Calculated properties

rhombohedral AgNCO (R-3, No. 148) by SevenNet-l3i5 (machine-learned potential) → energy of formation 0.3 eV/atom
monoclinic VNb2O6 (C2/m, No. 12) by rSCAN (remark: doubtful: it includes the strain energy of another functional's geometry) → energy of formation -2.8 eV/atom
TiCoAgAl (P4mm) by PET-OMat-S (machine-learned potential) → energy of formation -0.3 eV/atom
monoclinic ordered Al2Te0.5S1.5Se (Cm, No. 8) by r2SCAN → energy of formation -1.0 eV/atom
orthorhombic CuGdO3 (Pnma, No. 62) by PBEsol → energy of formation -2.1 eV/atom
Cu4MnSe4 (I-42m) by PBEsol → energy of formation -0.2 eV/atom
orthorhombic GaAl2Pt3Zr3 (Amm2, No. 38) by PET-OMAD-S (machine-learned potential) → energy of formation -1.0 eV/atom
MnFe2Ni (P3m1) by PBEsol → energy of formation 0.0 eV/atom
Ni2AgIn (P-3m1) by LDA (remark: doubtful: it includes the strain energy of another functional's geometry) → energy of formation 0.1 eV/atom
PtNi2Ga (I-4m2) by PET-OMat-S (machine-learned potential) → energy of formation -0.4 eV/atom
AgAuB2O4 (C2) by rev-vdW-DF2 → energy of formation -1.5 eV/atom
tetragonal Ga4Co3Fe (P4/mmm, No. 123) by r²SCAN+rVV10 (remark: doubtful) → energy of formation -0.2 eV/atom
rhombohedral In5N3As2 (R-3m, No. 166) by r2SCAN → energy of formation 0.2 eV/atom
Au4Cu2Zn3 (C2/m) by vdW-DF3-opt1 → energy of formation -0.1 eV/atom
TiNb5Co3Ni3 (Imm2) by r2SCAN → energy of formation -0.1 eV/atom
hexagonal Al3Zn2NiY3 (P-62m, No. 189) by HSE06 (remark: doubtful: it includes the strain energy of another functional's geometry) → energy of formation -0.6 eV/atom